Computed values

Q: What does optB88-vdW give for orthorhombic AgPtMo5Nb in Pmm2, no. 25?
A: The D(E) averaged from about 0.2 eV below to about 0.2 eV above EF is 1.108 states/eV per atom.

Task: estimate the LDA (VWN) result for trigonal dititanium carbide in P-31m, no. 162 (constrained to the W2C lattice).
Answer: D(E) averaged from about 0.2 eV below to about 0.2 eV above EF 1.081 states/eV per atom

Q: What does r²SCAN give for tetragonal Ga2AgY3 in P4/mmm, no. 123 (constrained to the Sc3AgGa2 lattice)?
A: The D(E) averaged from about 0.2 eV below to about 0.2 eV above EF is 0.605 states/eV per atom.

Task: estimate the HSE12 result for Cd4Cu in I4/mmm (on the lattice of Au4Cu).
Answer: D(E) averaged from about 0.2 eV below to about 0.2 eV above EF 0.213 states/eV per atom

Task: estimate the LDA+SOC result for tetragonal AgPd2V in P4/mmm, no. 123.
Answer: D(E) averaged from about 0.2 eV below to about 0.2 eV above EF 0.853 states/eV per atom and average Fermi velocity 3.889 10⁵ m/s

Q: What does HSE03 give for tetragonal RuNb3 in P4/mmm, no. 123?
A: The D(E) averaged from about 0.2 eV below to about 0.2 eV above EF is 0.476 states/eV per atom and the average Fermi velocity is 5.567 10⁵ m/s.

Q: What does HISS give for tetragonal Al2IrCu3Ta2 in P4mm, no. 99?
A: The D(E) averaged from about 0.2 eV below to about 0.2 eV above EF is 0.348 states/eV per atom.

Task: estimate the rVV10 result for orthorhombic Zr3Nb in Pmm2, no. 25.
Answer: D(E) averaged from about 0.2 eV below to about 0.2 eV above EF 1.175 states/eV per atom and average Fermi velocity 3.423 10⁵ m/s

Q: What does GGA-PBEsol give for tetragonal AgMgBa in I4/mmm, no. 139?
A: The D(E) averaged from about 0.2 eV below to about 0.2 eV above EF is 0.770 states/eV per atom, the polycrystalline shear modulus in the Voigt-Reuss-Hill approximation is 10.42 GPa, the Hill-averaged Young's modulus is 27.50 GPa, the elastic stiffness c11 is 41.75 GPa, the elastic stiffness c12 is 16.97 GPa and the elastic stiffness c13 is 21.44 GPa.

Q: What does HSE12s give for tetragonal GaRhZr4 in I422, no. 97?
A: The D(E) averaged from about 0.2 eV below to about 0.2 eV above EF is 0.630 states/eV per atom.

Task: estimate the HSE result for tetragonal GaMnSi in I4/mmm, no. 139.
Answer: D(E) averaged from about 0.2 eV below to about 0.2 eV above EF 0.207 states/eV per atom

Task: estimate the HSE12s result for cubic MgCa in Pm-3m, no. 221 (constrained to the CaZn lattice).
Answer: D(E) averaged from about 0.2 eV below to about 0.2 eV above EF 0.712 states/eV per atom and average Fermi velocity 6.493 10⁵ m/s

Q: What does optB88-vdW give for orthorhombic Nb3B4 in Immm, no. 71?
A: The D(E) averaged from about 0.2 eV below to about 0.2 eV above EF is 0.310 states/eV per atom.

Task: estimate the HSE result for Y3RhAl3Sn2 in P-62m.
Answer: D(E) averaged from about 0.2 eV below to about 0.2 eV above EF 0.210 states/eV per atom, polycrystalline shear modulus in the Voigt-Reuss-Hill approximation 61.30 GPa, Hill-averaged Young's modulus 148.8 GPa, elastic stiffness c11 142.6 GPa, elastic stiffness c12 46.39 GPa and elastic stiffness c13 58.98 GPa

Task: estimate the r²SCAN result for HfTiVN3 in P3m1.
Answer: D(E) averaged from about 0.2 eV below to about 0.2 eV above EF 0.495 states/eV per atom

Task: estimate the GGA-PBEsol result for cubic MoNb in Pm-3m, no. 221.
Answer: D(E) averaged from about 0.2 eV below to about 0.2 eV above EF 0.579 states/eV per atom and average Fermi velocity 8.541 10⁵ m/s

Q: What does LDA give for tetragonal Cu3Hf2Sc in P4/mmm, no. 123?
A: The D(E) averaged from about 0.2 eV below to about 0.2 eV above EF is 1.110 states/eV per atom.

Task: estimate the LDA (VWN) result for L12 Co3Ti ((001) in-plane biaxial strain of +1.5%, no out-of-plane cell relaxation).
Answer: D(E) averaged from about 0.2 eV below to about 0.2 eV above EF 1.388 states/eV per atom, average Fermi velocity 2.171 10⁵ m/s, spin polarization ratio near the Fermi energy -52.64 % and largest atomic spin magnetic moment 1.032 Bohr magnetons

Task: estimate the GGA-PBEsol result for monoclinic SnAg5 in C2, no. 5.
Answer: D(E) averaged from about 0.2 eV below to about 0.2 eV above EF 0.273 states/eV per atom, polycrystalline shear modulus in the Voigt-Reuss-Hill approximation 27.86 GPa, Hill-averaged Young's modulus 76.96 GPa, polycrystalline Poisson's ratio ν (Hill average) 0.381, vL (polycrystal) 3.743 km/s and transverse sound velocity vt of the polycrystalline aggregate 1.640 km/s

Task: estimate the OFR2 result for tetragonal InScBi2O in P4/mmm, no. 123.
Answer: D(E) averaged from about 0.2 eV below to about 0.2 eV above EF 0.455 states/eV per atom

Task: estimate the HSE result for orthorhombic Zn5Ti in Cmmm, no. 65 (constrained to the HfZn5 lattice).
Answer: D(E) averaged from about 0.2 eV below to about 0.2 eV above EF 0.428 states/eV per atom

Task: estimate the SCAN+rVV10 result for SnGe8C in R3m.
Answer: D(E) averaged from about 0.2 eV below to about 0.2 eV above EF 0.096 states/eV per atom

Q: What does OFR2 give for B19 TiPd in Pmma (+3.38% shear strain between [001] and [100])?
A: The D(E) averaged from about 0.2 eV below to about 0.2 eV above EF is 1.090 states/eV per atom, the average Fermi velocity is 3.109 10⁵ m/s, the E_strain is 1.823 meV per atom and the shearing stress is 1.258 GPa.

Task: estimate the r²SCAN result for rhombohedral GaInPdBa in R3m, no. 160.
Answer: D(E) averaged from about 0.2 eV below to about 0.2 eV above EF 0.707 states/eV per atom and average Fermi velocity 4.350 10⁵ m/s

Task: estimate the r²SCAN result for tetragonal NiRuMo2 in P4/mmm, no. 123.
Answer: D(E) averaged from about 0.2 eV below to about 0.2 eV above EF 0.587 states/eV per atom, average Fermi velocity 5.263 10⁵ m/s, polarization-averaged intraband plasma energy 6.463 eV, unscreened plasma energy in the basal plane 6.435 eV, c-axis Drude plasma frequency 6.518 eV and orientationally averaged ρλ figure of merit 7.457 10⁻¹⁶ Ω m²

Q: What does LDA give for tetragonal TiTaSb in P4/nmm, no. 129 (constrained to the HfTiSb lattice)?
A: The D(E) averaged from about 0.2 eV below to about 0.2 eV above EF is 0.737 states/eV per atom.

Q: What does r²SCAN give for tetragonal In2ZnLaAl in I-4m2, no. 119 (constrained to the MgLaZnIn2 lattice)?
A: The D(E) averaged from about 0.2 eV below to about 0.2 eV above EF is 0.447 states/eV per atom, the polarization-averaged intraband plasma energy is 3.493 eV, the unscreened plasma energy in the basal plane is 3.473 eV, the c-axis Drude plasma frequency is 3.533 eV, the orientationally averaged ρλ figure of merit is 23.71 10⁻¹⁶ Ω m² and the in-plane ρ0 × λ (⊥ c) is 24.67 10⁻¹⁶ Ω m².

Task: estimate the rVV10 result for trigonal ZrHf2S4Te2 in P3m1, no. 156 (under 2 GPa).
Answer: D(E) averaged from about 0.2 eV below to about 0.2 eV above EF 0.273 states/eV per atom

Task: estimate the OFR2 result for tetragonal AlNiRuTi in P4mm, no. 99 (constrained to the TiRuRhAl lattice).
Answer: D(E) averaged from about 0.2 eV below to about 0.2 eV above EF 0.541 states/eV per atom and average Fermi velocity 3.024 10⁵ m/s

Q: What does MS2 give for trigonal Nb2Ta3HfC3 in P3m1, no. 156 (remark: doubtful)?
A: The D(E) averaged from about 0.2 eV below to about 0.2 eV above EF is 0.459 states/eV per atom.

Task: estimate the GGA-PBEsol result for tetragonal LiTi2Sb3 in P-4m2, no. 115.
Answer: D(E) averaged from about 0.2 eV below to about 0.2 eV above EF 0.733 states/eV per atom, polycrystalline shear modulus in the Voigt-Reuss-Hill approximation 45.96 GPa, Hill-averaged Young's modulus 117.0 GPa, elastic stiffness c11 128.2 GPa, elastic stiffness c12 75.51 GPa and elastic stiffness c13 52.14 GPa

Task: estimate the AM05 result for orthorhombic Pt2PdSrO6 in Cmmm, no. 65 ((100) in-plane biaxial strain of +4.5%, no out-of-plane cell relaxation).
Answer: D(E) averaged from about 0.2 eV below to about 0.2 eV above EF 0.351 states/eV per atom